DFT results

According to DFT-PBE, ordered In0.75Ga0.25P0.75As0.125Sb0.125 (space group No. 8) has an energy of mixing ΔE_mix (reference states: In8P6AsSb and Ga8P6AsSb, both in space group Cm) of 6.383 meV per atom.